Computed values

Calculations on Pt on Mg's site in MgO (Fm-3m) (charge +1, spin 1/2, about D4h symmetry, nucleus: Mg with 6 O at 2.07 to 2.15 Å, 3.01 Å from the atom with the most spin, mean of 8 alike) with r²SCAN on HSE06 geometries yield an e²qQ/h for ²⁵Mg of 2.33 MHz and a Voronoi spin population of the atom of -0.002 electrons.